r2SCAN ΔSCF gives a Si atom (bonded to 3 O at 1.66 to 1.69 Å and 1 Ti at 2.87 Å; 1.1 Å from the defect's centre; 3.0 Å into the amorphous SiO2 from the electrode's outer plane) at an O vacancy (2.0 Å into the amorphous SiO2 from the electrode's outer plane) in a stack of amorphous HfO2 and amorphous SiO2 between TiN(001) electrodes with 1.7 more O per nm² (remark: atoms' shifts narrowly missed their lab check; one small model of the interface; the stack has a lower, rebuilt form; the shift's zero is unsure by a few tenths of an eV; the frozen core made Si's shifts 12% too large in test molecules) a Si 2p CLS vs. the mean BE 3–5.5 Å from the metal in defect-free a-SiO2 of -2.24 eV.
HSE06 on r2SCAN geometries predicts that an O atom (bonded to 3 In; 3.41 Å from the defect) at interstitial H (charge -1; as H on metal; nearest metals In at 1.7 Å, In at 3.1 Å, In at 3.1 Å, In at 3.2 Å and In at 3.5 Å) in In2O3 in the amorphous state (remark: such values missed their lab check; a learned potential made the glass; usually not the lowest form at this charge; includes a lasting rearrangement of the glass) has an electric quadrupole coupling constant C_Q of the O-17 nucleus of 4.92 MHz.
DFT-HSE06 predicts that interstitial H near the interface of pseudomorphic Si on Si0.75Ge0.25(001) (2.7 Å into the Si0.75Ge0.25 from interface 1, bonded to 2 Si at charge +1, bonded to 1 Si at charge -1) (remark: one site in one model) has a total spin magnetization in charge state -1 of 0.00 Bohr magnetons, a shortest bond length of the H atom, to Si, charge state -1 of 1.683 Å and an IAO atomic charge of H for the defect in charge state -1 of -0.24 e.
DFT-r2SCAN predicts that solute Ni atoms in cubic ruthenium monosilicide (space group #221) (rich limits set by the pure elements or spontaneous vacancies, ignoring other compounds) (remark: not checked against measurements) has an equilibrium interstitial diffusion activation energy Q in the Ru-rich limit, measured from its lowest-energy site of 5.57 eV and an equilibrium interstitial diffusion activation energy Q in the Si-rich limit, measured from its lowest-energy site of 5.76 eV.
r2SCAN+rVV10//rev-vdW-DF2 predicts that the reaction AlI3* → AlI2* + I* on Al/Ni-terminated NiAl(110) precovered with 1.2 iPr-dad per nm² (1.64 nm² cell, iPr-dad: 1,4-diisopropyl-1,4-diazabutadiene) (remark: the same calculation in rev-vdW-DF2 missed its lab check on clean surfaces' barriers; an earlier saddle may be higher) has an Ea,app (from the gas-phase reactant) of -2.48 eV.
PBE0-D3(BJ) on r2SCAN+rVV10 geometries predicts that the reaction Ta-N + CH3OH → Ta-OCH3 + H-N of one molecule with one Ta-N bond in Ta3N5 in the amorphous state (at one 1.98 Å bond picked for a low transition state, with the attacked Ta bonded to 5 N, and the leaving N to 3 Ta at angles of 95° and 159° to the bond) (remark: barely checked against measurements; a learned potential made the glass; other bonds change too; probably about 0.2 eV too low, to judge by coupled cluster on molecules; the search is unsure in glasses with a metal; includes the molecule's move from another atom, where it may react more easily; the attacked bond doesn't fully break) has a transition-state energy above the molecule's lowest state beside the bond of 0.59 eV.
DFT-r2SCAN gives a substitutional strontium impurity at the hafnium site in HZO (space group #7) (net spin 1 μB at charge -1 and 0 μB at charge -2) (remark: one charge is never the lowest (negative U); this method missed its lab check) a (-2/-1) defect level above the top of the valence band of 0.38 eV and a (-2/-1) defect level below the bottom of the conduction band of 4.09 eV.
r2SCAN+rVV10 gives the etch step (*Ge)SiHCl2 + H(g) → *Ge• + SiH2Cl2(g) (H• breaking the last Si-Ge back bond, from the Si side) on Ge(111), with one H on each top Ge atom (1.25 nm² cell) (remark: this method missed its lab check on barriers; any barrier to the etchant's arrival is left out; its electronic state is in doubt; semilocal DFT tends to lower or remove radicals' barriers; the saddle covers only a later part of the step) an ETS − EIS of 0.21 eV, a transition-state energy vs. reactants at infinite separation of -0.78 eV and an effective barrier including desorption, defined as the largest rise from any state to a later state of 0.23 eV.
PBEsol on r2SCAN geometries predicts that solute In atoms in cubic tantalum carbide (space group #225) (rich limits set by the pure elements or spontaneous vacancies, ignoring other compounds) (remark: not checked against measurements) has an equilibrium interstitial diffusion activation energy Q in the Ta-rich limit, measured from its lowest-energy site of 11.87 eV and an equilibrium interstitial diffusion activation energy Q in the C-rich limit, measured from its lowest-energy site of 12.30 eV.
HSE06 on r2SCAN geometries predicts that a Zn atom (neighbours O at 1.82, 1.88 and 1.94 Å; nearest metal Ga at 2.72 Å; 3.38 Å from the defect) at an O vacancy (charge +2; the missing O was bonded to 1 In, 1 Ga and 2 Zn; nearest metals Ga at 2.5 Å, In at 2.6 Å, Zn at 2.6 Å, Zn at 3.4 Å and Ga at 3.5 Å) in amorphous In-Ga-Zn oxide (In:Ga:Zn = 1:2:1) (remark: such values missed their lab check; a learned potential made the glass) has a zinc-67 quadrupolar coupling C_Q of 52.0 MHz and an asymmetry parameter η of the electric field gradient tensor of 0.73.
harmonic transition-state theory on RPBE//rev-vdW-DF2 gives the reaction SiH4* → SiH3* + H* on Si-terminated TaSi2(10-12) precovered with 7.9 CH3 per nm² (1.53 nm² cell) (remark: the surface itself rearranges; the layer rearranges into a higher form than its reference, and a lower one may exist; it may split as it lands; the layer has a lower arrangement that the search missed; the reactant is unbound in this method, so this means little) a log10 of the forward rate constant in s⁻¹ at 200 °C of 10.8, a log10 of the forward rate constant in s⁻¹ at 300 °C of 11.3 and a log10 of the forward rate constant in s⁻¹ at 400 °C of 11.6.
r2SCAN+rVV10 predicts that one triplet O2 molecule in amorphous MgSiO3 (at one cell's bottleneck, in a ring of 1 Mg, 4 Si and 5 O atoms, centred 1.8 Å from the nearest atom of the undisturbed glass, closest contact O to Mg 2.14 Å) (remark: a learned potential made the glass; the search can miss sites where the gas takes an electron or reacts; a lower path may be missing) has a distance covered in the barrier-crossing hop of 6.3 Å, a Δr_max of the glass atoms (initial to final state of the jump) of 0.4 Å, a hopping barrier for that one jump from its shallower minimum, using coarser settings of 2.65 eV and a single-jump Ea from the more stable side (coarser settings) of 2.84 eV.
RPBE//rev-vdW-DF2 predicts that MoO2Br2 adsorbed on Si-terminated Mo3Si(110) precovered with 7.4 Cl per nm² (1.35 nm² cell) (remark: the same calculation in rev-vdW-DF2 missed its lab check on clean surfaces; the layer rearranges into a higher form than its reference, and a lower one may exist) has an energy of adsorption (negative = exothermic) of 0.06 eV.
PBEsol at r2SCAN's lattice predicts that interstitial Si in 3C-SiC (space group F-43m) (3C polytype, charge 0, C2v symmetry) has a shortest Si–C bond length at the defect of 1.777 Å.
DFT-HSE06 predicts that Sc migration by the vacancy mechanism in cubic Y2O3 (space group Ia-3) (path: the lowest for long-range travel, on Y's site, paired with a vacancy of Y, charge -3) (remark: not checked against measurements) has an E_mig of 2.67 eV.
rev-vdW-DF2 predicts that Mo(N(CH3)2)4 adsorbed on Si-terminated tetragonal MoSi2(112) (remark: this method missed its lab check; some starts fell apart, so it may be short-lived) has an energy of adsorption (negative = exothermic) of -3.15 eV and a formation energy relative to Mo(s), CH4(g), NH3(g) and H2(g) of 6.05 eV.
RPBE on r2SCAN geometries predicts that osmium diffusion by exchange with a vacancy in trigonal ditantalum nitride (space group #162) (on Ta's site, paired with a vacancy of Ta) (remark: not checked against measurements) has an impurity–vacancy binding energy (positive if attractive) of 0.60 eV.
RPBE//rev-vdW-DF2 gives the reaction Ni(CH2CHCH2)(Cp)* → Ni(CH2CHCH)(Cp)* + H* on Ni-terminated δ-Ni2Si(100) (axes b < a < c) precovered with 5.7 CH3 per nm² (1.05 nm² cell) (remark: the layer rearranges into a higher form than its reference, and a lower one may exist; it binds differently on the clean surface) a transition-state energy relative to that on the clean surface, both referenced to the gas phase of 3.16 eV.
PBEsol ΔSCF on r2SCAN+rVV10 geometries predicts that a C atom (bonded to H and 2 C; C-C 1.39 Å) of intact adsorbed pyridine on bare amorphous Al2O3 (coverage 0.90 per nm²) (remark: one small patch, and a learned potential made the glass; a bond of the surface opens; less sure, as electrons probably drifted into a level that the hole pulls down) has a C 1s binding energy (referenced to the vacuum level of the adsorbate-free surface, calibrated to one measured line) of 292.33 eV.
HISS gives V_Ga near the interface of SiO2 with the (1-100) face of GaN (6.2 Å into the GaN from interface 2, at a site bonded to 4 N) (remark: one site in one model; a metastable level in HSE06; a broken-symmetry spin state; the same calculation in HSE06 missed its lab check) a Fermi level position above the GaN VBM where the stable charge state changes between +1 and 0 of 1.42 eV.
optB88-vdW on rev-vdW-DF2 geometries predicts that an ordered monolayer of the amine C6H7N (R-NH2 → RNH2*, R = phenyl) on clean ruthenium (10-10) surface (3.49 molecules per nm², 2 per cell) (remark: not checked against measurements; noisy by about 0.05 eV) has a substrate work function before coating of 5.04 eV.
r2SCAN molecular dynamics gives one impact of a neutral 5 eV H atom on F- and NH-containing amorphous Si3N4 after atomic rearrangement (incident along the normal, on a line that passes 1.77 Å from H 0.7 Å above the top and 1.30 Å from N at the top, slab at 0 K) (remark: one trajectory, not a mean; a learned potential made the glass) an energy of the most energetic N recoil in the target of 0.09 eV, an energy of the most energetic F recoil in the target of 0.04 eV and an energy of the most energetic H recoil in the target of 0.07 eV.
rev-vdW-DF2 gives solid Ti2(C7H17N2O)2(OiPr)6 (C7H17N2O has SMILES CN(C)CC([O-])CN(C)C) (molecular crystal, space group C2/c, 4 formula units per primitive cell, hypothetical packing copied from the Zr analogue, an ordered model of a disordered crystal) a mass density of 1.197 g/cm^3 and a length of the unique-axis lattice vector of 11.832 Å.
DFT-r2SCAN gives an O atom (bonded to 1 In, 1 Ga and 2 Zn; to 1 In, 1 Ga and 1 Zn without the defect; 2.98 Å from the defect) at an O vacancy (charge +2; the missing O was bonded to 1 Ga and 2 Zn; nearest metals Zn at 2.3 Å, Zn at 2.4 Å, Zn at 2.9 Å, Ga at 3.0 Å and Ga at 3.1 Å) in a-In–Ga–Zn–O with cation ratio In:Ga:Zn = 1:3:6 (remark: not checked against measurements; a learned potential made the glass; includes a lasting rearrangement of the glass; without the cell's charged background, about 0.2 eV higher per unit of positive charge; with the core hole its sign may differ) an O 1s XPS binding energy shift (initial-state approximation) referenced to the mean of all O sites in the defect-free film of 0.33 eV and an initial-state contribution to the O 1s binding energy shift, referenced to the same atom with no defect present of 0.57 eV.